Calculated properties

δ-InNi | DFT (r2SCAN) | mean atomic volume 15.2 Å3/atom
Li4B2O5 (C2/c) | r²SCAN+rVV10 | heat of formation -2.46 eV/atom
Er₃PrS₆ (P2₁/m) | hybrid DFT (HSE06) | volumetric mass density 5.97 g/cm^3 | decomposition energy (negative if stable) -9 meV per atom
Ba₄SbAsO (I4mm) | hybrid DFT (HSE06) | calculated smallest direct band-gap energy E_g,dir 1.23 eV
Pt₂CsS₃ (R-3m) | DFT (r2SCAN) | magnetic moment per atom 0.00 μB/atom
Ag₃SrSi (P4/nmm) | DFT (PBEsol) | G 22 GPa | Young modulus 60 GPa
SnMn₂CeO₆ (R3) | r²SCAN+U | mean atomic volume 12.8 Å3/atom
Al2SiS (I-42d) | DFT (r2SCAN) | heat of formation -0.44 eV/atom